First-principles data

the aqueous reaction H2O2 + SiH(SiH3)2(OSiH3) → H2O + SiH(SiH3)(OSiH3)2, undissociated molecules at 1 mol/L in pure water, no explicit solvent | ωB97M-V/SMD//B3LYP-D4 (remark: checked against only a few measurements) | ΔG at 25 °C -528.1 kJ/mol | electronic reaction energy -543.8 kJ/mol
aqueous-phase reaction between H2O and Ga(OH)2(NH2)(H2O) forming NH3 and Ga(OH)3(H2O), 1 M undissociated species in pure water, implicit solvent only | LC-ωPBE-D3(BJ)/SMD//B3LYP-D4 (remark: checked against only a few measurements) | ΔG at 25 °C 45.1 kJ/mol